Simulation summary

With DFT-r2SCAN, we obtain for YIrB2 in Pnma a formation energy of -0.81 eV per atom.
Calculations on MnOHBr in P63mc with r2SCAN+rVV10 yield a maximum magnetic moment on an individual atom of 4.20 μ_B, a saturation magnetization of 0.00 T and an energetic preference for ferromagnetism over the lowest-lying alternative ordering of -13 meV per magnetic atom.
With DFT-r2SCAN, we obtain for WNiB2 in Pnma a formation energy of -0.33 eV per atom.
With AMSET (r2SCAN's bands fitted to HSE06's, with spin-orbit coupling), we obtain for Al2GeI2 in I-4m2 (temperature: 300, bands: hse06, carriers: holes, doping: 19) a p-type carrier mobility at 300 K computed with AMSET of 30 cm²/(V s), an AMSET hole mobility along the second-best axis at 300 K of 44 cm²/(V s), a ratio of POP to total scattering rate for holes in the pristine crystal at T = 300 K of 71 %, a hole POP scattering rate at 300 K (undoped crystal) of 75.8 per ps, a hole mobility at p = 10¹⁹ cm⁻³ and 300 K (AMSET) of 29 cm²/(V s) and an AMSET-predicted p-type electrical conductivity at a carrier density of 10¹⁹ cm⁻³ and T = 300 K of 46 S/cm.
Calculations on Ni2BeZn in P4/mmm with phonons alone in PBEsol, at 300 K yield an electronic mean free path ℓ at T = 300 K of 23.1 nm.
With r2SCAN+rVV10, we obtain for WMgO4 in P2/c a ρ_calc of 6.25 g/cm³, an energy above the lowest-energy combination of other phases of 65 meV/atom and an atomisation energy per atom of 6.23 eV per atom. In the lab, it shows a density of 6.89 g/cm³.
With DFT-r2SCAN, we obtain for DyTi2O5 in Pbam (no spin) a cell volume per atom of 11.5 Å³ per atom.
Calculations on Bi2RbBr7 in P-1 with r2SCAN+rVV10 yield a formation energy of -1.07 eV per atom.